First-principles data

## reduced-density amorphous InGaZnO4 (ρ = 5.53 g cm⁻³), Ga atom (neighbours O at 1.81, 1.83 and 1.88 Å; H at 1.65 Å; nearest metal Ga at 3.11 Å; 1.65 Å from the defect) at an O vacancy holding one H (charge +1; as H on metal; the missing O was bonded to 3 In and 1 Ga; nearest metals Ga at 1.9 Å, In at 2.2 Å, In at 2.4 Å, In at 2.6 Å and Zn at 3.3 Å)
LAK on r²SCAN geometries results
remark: such values missed their lab check; a learned potential made the glass; includes a lasting rearrangement of the glass
quadrupole interaction constant C_Q of the ⁷¹Ga nucleus: -14.7 MHz
quadrupolar asymmetry parameter ηQ: 0.33